DFT results

Within optB88-vdW//rev-vdW-DF2, CHCN adsorbed on Al-terminated NiAl(100) (remark: the same calculation in rev-vdW-DF2 missed its lab check) is found to have a reaction energy to form it from the gases CH4, NH3 and H2 of 1.82 eV. NiCl on the Ni-terminated (100) surface of δ-Ni2Si (axes b < a < c) bearing 3.8 N(CH3)2 species per nm² (1.05 nm² surface supercell) was studied in optB88-vdW//rev-vdW-DF2 (remark: the same calculation in rev-vdW-DF2 missed its lab check on clean surfaces; the layer rearranges into a higher form than its reference, and a lower one may exist), where its formation energy referenced to solid Ni and gas-phase HCl and H2 equals -1.27 eV and its shift in adsorption energy vs. the clean surface (positive if weaker) equals 0.06 eV.